According to r2SCAN, tetragonal YbPd₅Al₂ intermetallic [I4/mmm] has a density of electronic states at ε_F of 0.85 per eV per atom. At the r2SCAN level, orthorhombic Ca₃Mg₂In₉ intermetallic [Immm] shows a density of electronic states at ε_F of 0.40 per eV per atom.